When a free-standing (111) film of 5 cation layers cut from rhombohedral (R3) HfO2 (indexed on a 5.1 × 5.1 × 5.1 Å cell, 1×2 cell, with 1 × (O²⁻ added on the positive face and O²⁻ taken off on the negative face) per 88 Å² cell, faces named by its polarization as cut) is calculated with r²SCAN+rVV10 (remark: not checked against measurements; the film left that phase as it relaxed, and what it became depends on the search), the surface excess energy per unit area relative to the parent crystal, averaged over both sides is 1.166 J m⁻², the relative energy with the bulk monoclinic (P21/c) phase set to zero is 509.8 meV per cation and the vacuum level difference between the polar faces (positive minus negative) is 0.02 eV.